Computed values

crystal, space group, case, theory, remark, A_iso(⁹³Nb) [MHz], axial part (A∥ − A_iso)/2 of the niobium-93 hyperfine tensor [MHz]
monoclinic O2Zr, "P21/c, No. 14", "Y on the Zr site next to Nb on the Zr site, charge +1, spin 1/2, about C1 symmetry, nucleus: Nb with 7 O at 1.89 to 2.28 Å, part of the defect, 3.69 Å from the atom with the most spin", HSE06 hybrid DFT, transition-metal guests' couplings missed their lab check, -1.90, 0.39